Calculated properties

SrNa2SeS [C2/m] / hybrid DFT (HSE06) (remark: doubtful: it includes the strain energy of another functional's geometry) / energy of mixing from SrNa2S2 and SrNa2Se2 in the P-3m1 structure: 6.987 meV/atom